## bcc elemental chromium, Co<sub>Cr</sub> center, with 6.25% cobalt
GGA-PBEsol results
remark: doubtful
density of states within about 0.4 eV of the Fermi energy: 0.835 states/eV per atom
spin polarization P close to the Fermi level: 13.37 %
net spin magnetization integrated over the cell: 2.381 μB
maximum spin magnetic moment on a single atom: 0.972 μB

## Cs<sub>2</sub>HgClBr<sub>3</sub> (space group Immm, #71), (100) facet, 10.9 Å slab
r2SCAN meta-GGA results
ionization potential (IP): 5.5 eV

## ordered Sn<sub>0.5</sub>Si<sub>3.5</sub>C (space group Cm, #8), neutral V<sub>Si</sub> center (site 7 of 7), 30-atom supercell
r2SCAN meta-GGA results
mean outward NN displacement Δr around the defect: -0.426 Å
greatest distance moved by any host atom: 0.570 Å

## IrSn2 (space group Fm-3m), Ge substituting for Sn, 3.12% Ge
GGA-PBEsol results
remark: doubtful
density of states within about 0.4 eV of the Fermi energy: 0.470 states/eV per atom

## AlGeTe<sub>3</sub> (space group Cmc2<sub>1</sub>, #36), 2D form, layer count 1
r2SCAN+rVV10 results
density of states within about 0.2 eV of the Fermi energy: 0.395 states/eV per atom

## Sr<sub>2</sub>ZrSnO<sub>6</sub> (space group C2/m, #12)
HSE06 hybrid DFT results
calculated maximum bandgap in the neighbourhood of the Fermi energy: 5.766 eV
calculated HOMO-LUMO energy gap ΔE<sub>HL</sub>: 5.766 eV

## ordered NiSe<sub>0.5</sub>S<sub>1.5</sub> (space group P-3m1, #164)
optB88-vdW results
remark: doubtful: it includes the strain energy of another functional's geometry
formation enthalpy: -0.4 eV per atom

## MgZnSn<sub>2</sub>P<sub>4</sub>O<sub>16</sub> (space group C2/m, #12)
r2SCAN meta-GGA results
hole effective mass (harmonic mean over directions): 1.972 m₀
mixing enthalpy with respect to C2/m MgSnP<sub>2</sub>O<sub>8</sub> and C2/m ZnSnP<sub>2</sub>O<sub>8</sub>: 0.582 meV atom⁻¹